First-principles data

Pb2SnHf3O9 (P-3m1, trigonal); MACE-MPA-0 (machine-learned potential); volume: 14 Å³/atom
HfSiO4 (P2), -0.75% uniaxial strain along [010]; DFT (r2SCAN) (remark: doubtful); hole mass (harmonic mean over directions): 3.106 m_e